{"formula": "Mg at a (11-22)[1-100] STGB in hcp Ru", "case": "replacing Ru, 1.06 solute atoms per nm²", "xc": "r2SCAN", "closest Mg-Ru approach [angstrom]": 2.67, "Bader charge of the Mg solute [e]": 1.60, "additional expansion perpendicular to the boundary plane vs. the clean boundary [angstrom]": 0.01}